{"formula": "Zr2ZnGa3", "sg": "R-3m", "case": "neutral Zn-on-Ga antisite, 24-atom cell", "xc": "r2SCAN+rVV10", "density of states within about 0.4 eV of the Fermi level [states/eV per atom]": 0.474}
{"formula": "TiAgAl2", "sg": "I-4m2", "case": "(100) surface, 3.9 Å film", "xc": "EAM (force field)", "surface energy [J/m²]": 1.10}
{"formula": "intermetallic Ca₂Pt₄Zn₃Ga", "sg": "#115", "case": "point defect V_{Pt}⁰ (site 1 of 3), simulation box of 30 atoms", "xc": "r2SCAN", "density of states within about 0.4 eV of the Fermi level [states/eV per atom]": 0.337}
{"formula": "GeSi₃W₂", "sg": "#11", "xc": "r2SCAN", "lattice constant a [Å]": 4.563, "lattice constant b [Å]": 4.584, "lattice constant c [Å]": 7.930, "density [g/cm³]": 10.51, "mean distance to the nearest neighbour [Å]": 2.594, "β of the conventional cell [°]": 90.28}
{"formula": "intermetallic MoAl₄", "sg": "#8", "case": "point defect Pt_{Mo} (10-fold site), 1 of 6 replaced", "xc": "optB86b-vdW", "remark": "doubtful: it includes the strain energy of another functional's geometry", "substitution energy [eV]": -0.76}
{"formula": "Ag₂BaS₂SiTe₂", "sg": "#5", "xc": "PBEsol", "volume [Å³ per atom]": 26.0}
{"formula": "Sc2TiAs3", "sg": "I4/mmm", "case": "(110) surface, 10.6 Å film", "xc": "WC", "remark": "doubtful: it includes the strain energy of another functional's geometry", "surface energy [J/m²]": 0.74}
{"formula": "rubidium rhenium iodide Rb₂ReI₆", "sg": "#225", "case": "(111) facet, 6.5 Å thick film", "xc": "r2SCAN+SOC", "remark": "not the ground state", "ionization potential [eV]": 5.65}
{"formula": "palladium platinum germanide PdPtGe", "sg": "#129", "xc": "MS-B86bl", "remark": "doubtful: it includes the strain energy of another functional's geometry", "energy of formation [eV per atom]": -0.51}
{"formula": "A15 SnTa₃", "case": "point defect Cu_{Ta}, 1 of 24 replaced", "xc": "PBEsol", "density of states within about 0.4 eV of the Fermi level [states/eV per atom]": 0.826}
{"formula": "tungsten molybdenum selenide WMo₂Se₆", "sg": "#8", "xc": "r2SCAN+D3(BJ)", "lattice constant a [Å]": 13.14, "lattice constant b [Å]": 3.305, "lattice constant c [Å]": 10.03, "density [g/cm³]": 7.646, "mean distance to the nearest neighbour [Å]": 2.526, "β of the conventional cell [°]": 122.1}
{"formula": "ScIn3GaN5", "sg": "R3m", "case": "neutral In vacancy (site 2 of 3), 30-atom cell", "xc": "mBEEF", "net spin moment of the cell [μB]": 2.999, "largest spin moment on one atom [μB]": 0.626}
{"formula": "Sc2MoAl3", "sg": "R-3m", "case": "neutral Mo-on-Sc antisite, 24-atom cell, from the pure elements", "xc": "PET-MAD-S 1.6 (machine-learned potential)", "defect formation energy [eV]": 1.51}
{"formula": "In3NAsSb", "sg": "Cm", "case": "(010) surface, 8.2 Å film", "xc": "r2SCAN+SOC", "ionization potential [eV]": 5.04}
{"formula": "lanthanum palladium germanide La₃Pd₃Ge", "case": "(010) slab, ~9 Å thick, indexed on the ordered crystal's axes, outermost La replaced by Sc", "xc": "r2SCAN", "work function [eV]": 3.45}
{"formula": "intermetallic ScNi₅Al₄", "sg": "#123", "xc": "HSE06", "calculated band gap [eV]": 0.00}
{"formula": "calcium aluminum phosphide Ca₃Al₂P₄", "sg": "#15", "case": "point defect Se_{P} (6-fold site), 1 of 16 replaced", "xc": "MS0", "remark": "doubtful: it includes the strain energy of another functional's geometry", "substitution energy [eV]": 0.49}
{"formula": "intermetallic Mo₂Ni₁₁PdZn₂", "sg": "#139", "xc": "BEEF-vdW", "density of states within about 0.4 eV of the Fermi level [states/eV per atom]": 0.848, "energy of mixing from MoPd6Zn and MoNi6Zn in the P4/mmm structure [meV/atom]": 41.98}
{"formula": "Na2FeBr4", "sg": "Cmmm", "case": "Cl substituting for Br (5-fold site), 25% Cl", "xc": "PBEsol+SOC", "net spin moment of the cell [μB]": 3.998, "largest spin moment on one atom [μB]": 3.492, "largest orbital moment on one atom, in size [μB]": 0.139}
{"formula": "MgSe2", "sg": "Pnnm", "case": "neutral Mg vacancy, 24-atom cell, Se-rich", "xc": "PBEsol+D3(BJ)", "remark": "doubtful: it includes the strain energy of another functional's geometry", "defect formation energy [eV]": 2.00}
{"formula": "potassium lithium sulfide KLiS", "sg": "#194", "case": "(112̄0) facet, 6.2 Å thick film", "xc": "r2SCAN", "surface energy [J/m²]": 0.56}
{"formula": "ilmenite nickel titanate", "case": "point defect Bi_{Ti}, dopant: Bi, 7.14%", "xc": "r2SCAN", "remark": "not the ground state; doubtful: the run may have ended in a false, metastable or unconverged electronic or spin state", "calculated widest gap near the Fermi level [eV]": 1.160, "calculated gap between filled and empty levels [eV]": 0.269}
{"formula": "intermetallic Ba₂PtAl", "sg": "#160", "xc": "LDA", "remark": "doubtful: it includes the strain energy of another functional's geometry", "energy of formation [eV per atom]": -0.59}
{"formula": "C₂SiTa", "sg": "#8", "case": "(010) facet, 6.5 Å thick film", "xc": "r2SCAN+SOC", "remark": "doubtful", "density of states within about 0.2 eV of the Fermi level [states/eV per atom]": 0.135}